DFT results

polar o-phase (Pca21) Hf0.5Zr0.5O2 (011) film with 8 layers of metal ions and vacuum on both sides, polar axis c, Hf and Zr in alternate planes, with 1 H2O taken up on each face per 37 Å² cell / LDA on r2SCAN+rVV10 geometries (remark: the same calculation in r2SCAN+rVV10 missed its lab check; includes the effect of the field from its faces' net charge; it may have no barrier to the lower form; rough, as the bare film leaves this phase; only metastable) / ΔE per adsorbed H2O with respect to the clean film (negative when adsorption is favored) -1.326 eV
polar o-phase (Pca21) ZrO2 (001) film with 6 layers of metal ions and vacuum on both sides, polar axis c, at +3% biaxial strain, with 1 × (OH⁻ added on the positive face and H⁺ added on the negative face) per 28 Å² cell / one-shot HSE06 on r2SCAN+rVV10 orbitals and geometries (remark: not checked against measurements; includes the effect of the field from its faces' net charge; rough, as the bare film leaves this phase) / total-energy change per pair of compensating surface charges, relative to the bare film, with H2O consumed (negative if favored) 0.006 eV
polar o-phase (Pca21) HfO2 (011) film with 8 layers of metal ions and vacuum on both sides, polar axis c, with 1 H2O taken up on each face and 1 × (H⁺ taken off on the positive face and H⁺ added on the negative face) per 37 Å² cell / r2SCAN on r2SCAN+rVV10 geometries (remark: not checked against measurements; rough, as the bare film leaves this phase) / total adsorption energy E_ads of H2O per cell, referenced to the clean film (negative = exothermic) -2.826 eV